First-principles data

Ru_Al defect 2.1 Å beneath the Al/Co-terminated (110) surface of CoAl | rev-vdW-DF2 (remark: this method missed its lab check on pure metals; magnetic, but relaxed without spin) | substitution energy (Ru taken from solid Ru, Al returned to solid Al): 2.20 eV
C substituting for one Ru atom at a depth of 4.4 Å in Ru(101̄1), C relaxes off the site | r²SCAN+rVV10 on rescaled rev-vdW-DF2 geometries (remark: the same calculation in rev-vdW-DF2 missed its lab check on pure metals) | substitution energy (C taken from gaseous CH4 minus 2 H2, Ru returned to solid Ru): 4.78 eV
As in place of one Si atom 2.7 Å below the Si-terminated hexagonal MoSi2(10-11) surface | rev-vdW-DF2 (remark: this method missed its lab check on pure metals) | substitution energy (As taken from gaseous AsH3 minus 3/2 H2, Si returned to solid Si): -0.08 eV | segregation energy (from the like site 4.5 Å deep, negative if this site is favored): -0.12 eV
Mg substituting for one Ti atom at a depth of 4.5 Å in Ti(0001) | rev-vdW-DF2 (remark: this method missed its lab check on pure metals; magnetic, but relaxed without spin) | substitution energy (Mg taken from solid Mg, Ti returned to solid Ti): 0.43 eV
single Ta-for-Pd substitution in the uppermost atomic plane of Pd(111) | BEEF-vdW on rescaled rev-vdW-DF2 geometries (remark: the same calculation in rev-vdW-DF2 missed its lab check on pure metals) | substitution energy (Ta taken from solid Ta, Pd returned to solid Pd): -2.03 eV | segregation energy (from the like site 4.5 Å deep, negative if this site is favored): 0.90 eV
Ta_Ni defect 4.2 Å beneath the Al/Ni-terminated (110) surface of NiAl | RPBE on rescaled rev-vdW-DF2 geometries (remark: the same calculation in rev-vdW-DF2 missed its lab check on pure metals) | substitution energy (Ta taken from solid Ta, Ni returned to ferromagnetic solid Ni): 2.45 eV
substitutional S (Si site, 4.2 Å deep) in Si-terminated RhSi(011) (MnP prototype), axes b < a < c | r²SCAN+rVV10 on rescaled rev-vdW-DF2 geometries (remark: the same calculation in rev-vdW-DF2 missed its lab check on pure metals; run without spin, though it may be magnetic) | substitution energy (S taken from gaseous H2S minus H2, Si returned to solid Si): 1.24 eV
As substituting for one Ru atom at a depth of 4.3 Å in Al-terminated RuAl(100) | RPBE on rescaled rev-vdW-DF2 geometries (remark: the same calculation in rev-vdW-DF2 missed its lab check on pure metals) | substitution energy (As taken from gaseous AsH3 minus 3/2 H2, Ru returned to solid Ru): 0.87 eV
Hf_Al defect 2.5 Å beneath the Al/Sc-terminated (111) surface of Al₃Sc | BEEF-vdW on rescaled rev-vdW-DF2 geometries (remark: the same calculation in rev-vdW-DF2 missed its lab check on pure metals) | substitution energy (Hf taken from solid Hf, Al returned to solid Al): 1.04 eV | segregation energy (from the like site 4.9 Å deep, negative if this site is favored): -0.16 eV
single Si-for-Ir substitution in the uppermost atomic plane of Ir(111) | rev-vdW-DF2 (remark: this method missed its lab check on pure metals) | substitution energy (Si taken from solid Si, Ir returned to solid Ir): -1.05 eV | segregation energy (from the like site 4.4 Å deep, negative if this site is favored): -0.86 eV
F in place of one Si atom 1.9 Å below the Co/Si-terminated CoSi2(110) surface | RPBE on rescaled rev-vdW-DF2 geometries (remark: the same calculation in rev-vdW-DF2 missed its lab check on pure metals; metastable, as the impurity lies over 1 eV lower away from the site) | substitution energy (F taken from gaseous HF minus ½ H2, Si returned to solid Si): 3.54 eV | segregation energy (from the like site 3.8 Å deep, negative if this site is favored): 0.44 eV
Ta substituting for one Pt atom at a depth of 1.0 Å in Si-terminated PtSi(011), axes b < a < c | BEEF-vdW on rescaled rev-vdW-DF2 geometries (remark: the same calculation in rev-vdW-DF2 missed its lab check on pure metals) | substitution energy (Ta taken from solid Ta, Pt returned to solid Pt): 1.61 eV | segregation energy (from the like site 4.0 Å deep, negative if this site is favored): 0.54 eV
Pt in place of one Si atom 2.7 Å below the Si-terminated IrSi(011) surface, axes b < a < c | rev-vdW-DF2 (remark: this method missed its lab check on pure metals) | substitution energy (Pt taken from solid Pt, Si returned to solid Si): 3.12 eV
Ti incorporated at one Si lattice site in the surface plane of CoSi(100) with mixed Co–Si termination | rev-vdW-DF2 (remark: this method missed its lab check on pure metals; the clean slab may be magnetic) | substitution energy (Ti taken from solid Ti, Si returned to solid Si): 0.15 eV
Sn substituting for one Ta atom at a depth of 4.2 Å in Si-terminated TaSi₂(101̄2) | BEEF-vdW on rescaled rev-vdW-DF2 geometries (remark: the same calculation in rev-vdW-DF2 missed its lab check on pure metals; metastable, as a structure with a displaced host atom lies lower) | substitution energy (Sn taken from solid α-Sn, Ta returned to solid Ta): 5.01 eV
Al on Ta's site in amorphous Ta50C25N25, mean over sites | RPBE on r²SCAN geometries (remark: not checked against measurements; a learned potential made the glass) | substitution energy (against bulk Al and bulk Ta): 1.01 eV